C point defect in the Al13Ga23N36 host by VASP (PBE+U) => defect level above the VBM 1.157 eV, capture barrier for holes 0.343 eV, temperature of the DLTS peak 558 K, emission energy 2.45 eV
10 nm layer of Ga19In17N36:Ba by VASP (PBE) => defect level above the VBM 0.6657 eV, common logarithm of the Shockley–Read–Hall recombination lifetime -3.82 s, log10 of the internal quantum efficiency (IQE) at 10 A/cm² 1.91 %